Computed values

- Na2CoSnO4 in C2/m: DFT (r2SCAN) calculated widest gap near the Fermi level 1.136 eV, calculated gap between filled and empty levels 1.136 eV
- TiRu3O8 in Cmmm: DFT-PBE density of states within about 0.4 eV of the Fermi level 0.635 states/eV per atom
- ordered Hf0.5Ti0.5O2(100) slab in I-4m2, 3.9 Å thick film: HSE03 calculated smallest direct gap 5.380 eV
- Cu2GaAlO4(001) slab in Pnnm, 5.8 Å thick film: DFT-PBEsol ionization potential 4.90 eV
- KPbP in Imma: PET-OMat-S (machine-learned potential) (remark: doubtful: the cell and its end members may not have kept one structure) energy of mixing from KPb2 and KP2 in the Fd-3m structure 52.09 meV/atom
- SnPtS4 in C2/m: GLLB-SC mean electron mass 0.42 electron masses
- Pd2AuAgCu2Sn2 in Pm: TPSS volume 16.3 Å³ per atom
- PtNi2 in P2/m: DFT-PBEsol lattice constant a 4.398 Å, lattice constant b 2.635 Å, lattice constant c 6.274 Å, density 14.28 g/cm³, mean distance to the nearest neighbour 2.518 Å, β of the conventional cell 92.09 °
- rock-salt NbC(001) slab in Fm-3m, 13.3 Å thick film: DFT-PBE density of states within about 0.2 eV of the Fermi level 0.333 states/eV per atom
- Ge2As2Te5 in P-3m1, In substituting for Ge, 1 in 8: rev-vdW-DF2 lattice constant a 4.159 Å, lattice constant c 16.62 Å, mean distance from the doped site to its 6 nearest neighbours 3.043 Å, change in volume per atom 0.155 %
- CdZnNbVO7 in P1, Bi at the Cd position (Bi_Cd), sublattice concentration 1/4: B3LYP calculated widest gap near the Fermi level 2.569 eV, calculated gap between filled and empty levels 1.121 eV, net spin moment of the cell 1 μB, largest spin moment on one atom 0.635 μB
- FeMoSi2(100) slab in P21, 13.9 Å thick film: DFT-PBE (remark: doubtful) work function 3.63 eV